Computed values

formula  symmetry  system  theory  atomic volume [Å3/atom]
Ga2Se6Zn3  R3  uniaxially strained by +1% along [0001]  PET-OMAD-S (machine-learned potential)  23.5